Computed values

Within DFT-r2SCAN, CsHf2O12P3 (space group R-3c, #167) is found to have a D_calc of 4.86 g cm⁻³, an energy relative to competing phases of -44 meV atom⁻¹ and a cohesive energy per atom of 6.20 eV per atom. In the lab, it shows a density of 4.87 g/cm³ (single crystal, directly measured density).
Within r2SCAN+rVV10, Bi4NiTb2 (space group P-4m2, #115) is found to have a D_calc of 10.82 g cm⁻³, an energy relative to competing phases of 24 meV atom⁻¹ and a Fermi-level density of states of 0.42 per eV per atom.
CaSc2Au3 (space group P4/mmm) was studied in DFT-r2SCAN, where its D_calc equals 9.65 g cm⁻³, its energy relative to competing phases equals 7 meV atom⁻¹, its cohesive energy per atom equals 4.25 eV per atom and its Fermi-level density of states equals 0.60 per eV per atom.
Within DFT-PBEsol, Ni3Si4Zr2 (space group Cmce, #64) is found to have a D_calc of 6.50 g cm⁻³, an energy relative to competing phases of -17 meV atom⁻¹ and a Fermi-level density of states of 0.37 per eV per atom.